Simulation summary

gaseous PdCl2(cod), name: dichloro(1,5-cyclooctadiene)palladium
functional: ωB97X-D3(BJ)
q$_{Hirshfeld}$(Pd): 0.70 e
Hirshfeld charge on each Cl atom: -0.41 e
HPA charge on 1,5-COD: 0.10 e

gaseous Pd(OH)(hfac)⁺, doublet, cation of: (hexafluoroacetylacetonato)(hydroxo)palladium
functional: ωB97X-D3(BJ)
q$_{Hirshfeld}$(Pd): 0.94 e
Hirshfeld charge of the hydroxo ligand: 0.04 e
Hirshfeld charge of the hexafluoroacetylacetonato ligand: 0.02 e
net Hirshfeld spin population at the Pd site: 0.37
Hirshfeld spin population on the hydroxo ligand: 0.58
hfac ligand Hirshfeld spin population: 0.05